DFT results

According to PBEsol, a neutral La vacancy in LaRuSn in C2/m (36-atom cell) has an electronic density of states near the Fermi level (within about 0.4 eV) of 0.644 states/eV per atom.
According to r2SCAN+SOC, Hf3ZnGa3 in C2/m has an electronic density of states near the Fermi level (within about 0.4 eV) of 0.456 states/eV per atom.
At the PBEsol level, Ti4TlIn3Sn4 in Cm shows an electronic density of states near the Fermi level (within about 0.4 eV) of 0.604 states/eV per atom.
At the BEEF-vdW level, a neutral missing Mg atom (site 2 of 3) in Mg6CrNiO8 in P4/mmm (32-atom cell) shows an electronic density of states near the Fermi level (within about 0.4 eV) of 0.107 states/eV per atom, a degree of spin polarisation around EF of 0.39 %, a net spin magnetisation per cell of 9.548 Bohr magnetons and a maximum local spin moment of 2.847 Bohr magnetons.
At the PBEsol level, a neutral Ga vacancy (next to 2 N) in Ga4NPAs2 in Amm2 (32-atom cell) shows an electronic density of states near the Fermi level (within about 0.4 eV) of 0.295 states/eV per atom.
According to r²SCAN, FeMn4CoPt4 in Amm2 has an electronic density of states near the Fermi level (within about 0.4 eV) of 0.674 states/eV per atom, a degree of spin polarisation around EF of -37.32 % and a maximum local spin moment of 4.152 Bohr magnetons.
According to r²SCAN, Hf4PdCu in Cmmm has an electronic density of states near the Fermi level (within about 0.4 eV) of 0.597 states/eV per atom.
At the r²SCAN level, Mo replacing Fe (next to 8 Fe) in Mn7Fe9 in Pm-3m (1 in 18) (remark: doubtful) shows an electronic density of states near the Fermi level (within about 0.4 eV) of 1.007 states/eV per atom, a degree of spin polarisation around EF of 37.02 %, a net spin magnetisation per cell of 54.9 Bohr magnetons and a maximum local spin moment of 2.514 Bohr magnetons.
According to SCAN+rVV10, Sr3ScTi2O9 in P-3m1 has an electronic density of states near the Fermi level (within about 0.4 eV) of 0.412 states/eV per atom.
According to rMS-RPBEl, 2H-NbSe2 in P63/mmc has an electronic density of states near the Fermi level (within about 0.4 eV) of 0.727 states/eV per atom.
According to HSEsol, Zn substituting for In (site 2 of 4) in Ba2In5Ga3 in C222 (1 in 15) has an electronic density of states near the Fermi level (within about 0.4 eV) of 0.229 states/eV per atom.
At the HSE06 level, Ga replacing Pt (site 2 of 3) in tetragonal Pt3Al in P4/mbm (1 in 24) shows an electronic density of states near the Fermi level (within about 0.4 eV) of 0.339 states/eV per atom.
At the PBEsol level, Mg replacing Ti (6-fold site) in Ti3AlC2 MAX phase (1 in 24) shows an electronic density of states near the Fermi level (within about 0.4 eV) of 0.317 states/eV per atom.
At the AM05 level, Zn replacing Ni (next to 4 B, 4 Fe and 7 Ni) in FeNi3B2 in C2 (16.7% Zn) shows an electronic density of states near the Fermi level (within about 0.4 eV) of 0.649 states/eV per atom, a degree of spin polarisation around EF of -26.89 %, a net spin magnetisation per cell of 3.539 Bohr magnetons and a maximum local spin moment of 1.784 Bohr magnetons.
At the r2SCAN+SOC level, a neutral H interstitial in Ta5Ru6Cu in Immm (24-atom cell) shows an electronic density of states near the Fermi level (within about 0.4 eV) of 0.523 states/eV per atom.
According to r2SCAN+SOC, V3PtN in Pm-3m has an electronic density of states near the Fermi level (within about 0.4 eV) of 0.914 states/eV per atom.
At the LDA level, Pt replacing Al in 211 MAX phase Ti2AlC (1 in 8) shows an electronic density of states near the Fermi level (within about 0.4 eV) of 0.537 states/eV per atom.
At the BEEF-vdW level, Se replacing As in In2GaP2As in P-3m1 (1 in 4) shows an electronic density of states near the Fermi level (within about 0.4 eV) of 0.463 states/eV per atom.
At the PBEsol level, SrCe2Au6Ge6 in Fmmm shows an electronic density of states near the Fermi level (within about 0.4 eV) of 1.526 states/eV per atom, a degree of spin polarisation around EF of 52.29 % and a maximum local spin moment of 0.643 Bohr magnetons.
At the r²SCAN level, a neutral missing Ga atom (4-fold site) in La2CuZn4Ga3 in P-4m2 (30-atom cell) shows an electronic density of states near the Fermi level (within about 0.4 eV) of 0.478 states/eV per atom.
At the PBEsol+D3(BJ) level, Ca4GaSb in P4/mmm shows an electronic density of states near the Fermi level (within about 0.4 eV) of 0.476 states/eV per atom.
According to r²SCAN, Y2Ir3Ga in P63/mmc has an electronic density of states near the Fermi level (within about 0.4 eV) of 0.577 states/eV per atom.
According to GAM, a neutral Ag-on-Pd antisite (next to 6 Ag, 4 Pd and 2 Sn) in Pd6Ag5Sn in P2/m (24-atom cell) has an electronic density of states near the Fermi level (within about 0.4 eV) of 0.271 states/eV per atom.
According to SCAN+rVV10, Ca2Ni3AlSi4 in P-4m2 has an electronic density of states near the Fermi level (within about 0.4 eV) of 0.388 states/eV per atom.
At the HSE06 level, Na replacing Ge (site 1 of 2) in Pt2Ge in P31m (1 in 9) shows an electronic density of states near the Fermi level (within about 0.4 eV) of 0.270 states/eV per atom.
According to HSE06, Ba4Sc2TaSnO12 in I4/mmm has an electronic density of states near the Fermi level (within about 0.4 eV) of 0.413 states/eV per atom and a formation energy referenced to the P4/mmm phases of Ba2ScSnO6 and Ba2ScTaO6 of -19.90 meV atom⁻¹.
At the BEEF-vdW level, Y4Zr2As5P in Cm shows an electronic density of states near the Fermi level (within about 0.4 eV) of 0.310 states/eV per atom.
According to mBEEF, Ga substituting for Si (next to 3 Hf and 6 Pt) in Hf3Pt4Si4 in C2/m (1 in 12) has an electronic density of states near the Fermi level (within about 0.4 eV) of 0.300 states/eV per atom.
At the WC level, a neutral missing In atom in Ni4CuIn in F-43m (24-atom cell) (remark: not the ground state; doubtful) shows an electronic density of states near the Fermi level (within about 0.4 eV) of 1.065 states/eV per atom.
At the WC level, La2PtAuZn4 in Amm2 shows an electronic density of states near the Fermi level (within about 0.4 eV) of 0.578 states/eV per atom.
According to r2SCAN+rVV10, vanadium replacing Nb (site 2 of 3) in Nb3WS8 in Cm (1 in 9) has an electronic density of states near the Fermi level (within about 0.4 eV) of 0.428 states/eV per atom, a degree of spin polarisation around EF of -5.32 % and a maximum local spin moment of 1.479 Bohr magnetons.
According to MS0, a neutral missing Ru atom (next to 3 Pd, 2 Pt, 3 Ru and 5 Si) in Ru3PtPd2Si3 in Pm (36-atom cell) has an electronic density of states near the Fermi level (within about 0.4 eV) of 0.586 states/eV per atom.